| Formula | Symmetry | Case | experiment | Method | Remark | Result |
|---|---|---|---|---|---|---|
| SrRuO3 | P63mc | at 10 GPa | - | vdW-DF3-opt2 | - | mean density of states in a window of roughly ±0.2 eV centred on EF 0.681 states/eV per atom |
| D03 SnNi3 | - | - | - | r2SCAN | - | mean density of states in a window of roughly ±0.2 eV centred on EF 0.676 states/eV per atom; Fermi velocity averaged over the Fermi surface 4.839 10⁵ m/s |
| In3Ir2Co | P-3m1 | - | - | PBEsol+SOC | - | mean density of states in a window of roughly ±0.2 eV centred on EF 0.488 states/eV per atom; largest single-site spin moment (m_max) 0.748 μ_B; magnitude of the largest atomic orbital magnetic moment 0.043 μ_B |
| Al3PAs2 | P-3m1 | - | - | r2SCAN | doubtful | mean density of states in a window of roughly ±0.2 eV centred on EF 0.318 states/eV per atom |
| AlFe3 | I4/mmm | FM | AlFe3 (Fm-3m): ordered moment 2.14 μB (for Fe, Fe I site) | PBEsol | - | mean density of states in a window of roughly ±0.2 eV centred on EF 0.905 states/eV per atom; spin polarisation near the Fermi level -40.95 %; largest single-site spin moment (m_max) 2.312 μ_B |
| InGeP | R3m | - | - | HSE06 | - | mean density of states in a window of roughly ±0.2 eV centred on EF 0.258 states/eV per atom; Fermi velocity averaged over the Fermi surface 9.053 10⁵ m/s |
| Ni2CuIn5 | Imm2 | - | - | PBEsol | - | mean density of states in a window of roughly ±0.2 eV centred on EF 0.469 states/eV per atom |
| rocksalt TaC | Fm-3m | +1.6% [110] uniaxial strain | - | r2SCAN+rVV10 | - | mean density of states in a window of roughly ±0.2 eV centred on EF 0.298 states/eV per atom; Fermi velocity averaged over the Fermi surface 10.03 10⁵ m/s; E(ε) − E(0) 4.655 meV per atom; uniaxial stress (tension positive) 8.472 GPa |
| InCa2 | Cmcm | - | - | r2SCAN+rVV10 | doubtful | mean density of states in a window of roughly ±0.2 eV centred on EF 0.690 states/eV per atom |
| AsCu3 | Pm-3m | - | - | WC | - | mean density of states in a window of roughly ±0.2 eV centred on EF 0.285 states/eV per atom |
| Ni2NbSi | Fm-3m | - | - | HSE06 | - | mean density of states in a window of roughly ±0.2 eV centred on EF 0.325 states/eV per atom; Fermi velocity averaged over the Fermi surface 6.622 10⁵ m/s |
| Cu3Nb5 | P4/mmm | - | - | AM05 | - | mean density of states in a window of roughly ±0.2 eV centred on EF 0.867 states/eV per atom |
| PdTaF6 | C2/m | - | - | LDA | - | mean density of states in a window of roughly ±0.2 eV centred on EF 0.845 states/eV per atom |
| AgCo | R-3m | external pressure of 8 GPa | - | r2SCAN | - | mean density of states in a window of roughly ±0.2 eV centred on EF 0.495 states/eV per atom; Fermi velocity averaged over the Fermi surface 5.695 10⁵ m/s; spin polarisation near the Fermi level -50.19 %; largest single-site spin moment (m_max) 2.024 μ_B; local orbital moment on the most magnetic species 0.094 μ_B |
| Ir2PbB2 | I4/mmm | on the lattice of Ir2GaB2 | - | HSE06 | - | mean density of states in a window of roughly ±0.2 eV centred on EF 0.278 states/eV per atom |
| PtFe4Ni3 | C2 | - | - | r2SCAN | - | mean density of states in a window of roughly ±0.2 eV centred on EF 0.764 states/eV per atom; spin polarisation near the Fermi level -64.66 %; largest single-site spin moment (m_max) 3.066 μ_B |
| D019 Ir3W | P6_3/mmc | - | - | mBEEF | - | mean density of states in a window of roughly ±0.2 eV centred on EF 0.513 states/eV per atom |
| MnP-type IrSi | - | +1.5% [010] uniaxial strain | - | HSE06 | - | mean density of states in a window of roughly ±0.2 eV centred on EF 0.302 states/eV per atom |
| GaPt2Sc3 | Immm | (010) biaxial strain, ε = +0.5% | - | PBEsol | - | mean density of states in a window of roughly ±0.2 eV centred on EF 0.543 states/eV per atom; E(ε) − E(0) 0.341 meV per atom; mean biaxial stress (tension positive) 0.723 GPa |
| Ru2CeAs2 | I4/mmm | - | - | r2SCAN-L | - | mean density of states in a window of roughly ±0.2 eV centred on EF 1.085 states/eV per atom; spin polarisation near the Fermi level 53.69 %; largest single-site spin moment (m_max) 0.838 μ_B |
| SnCdSSe | Pmm2 | external pressure of 2 GPa | - | LDA | - | mean density of states in a window of roughly ±0.2 eV centred on EF 0.262 states/eV per atom |
| Ca2Au4GaGe3 | P-4m2 | +1% uniaxial strain along [001], other dimensions held | - | r2SCAN-L | - | mean density of states in a window of roughly ±0.2 eV centred on EF 0.416 states/eV per atom |
| Al8Au | I4/mmm | (100) plane strained biaxially by +1.5%, remaining dimensions unchanged | - | r2SCAN | - | mean density of states in a window of roughly ±0.2 eV centred on EF 0.314 states/eV per atom; E(ε) − E(0) 5.175 meV per atom; mean biaxial stress (tension positive) 3.316 GPa |
| Sc4Ag2ZnAl | R-3m | - | - | MS-PBEl | - | mean density of states in a window of roughly ±0.2 eV centred on EF 0.722 states/eV per atom |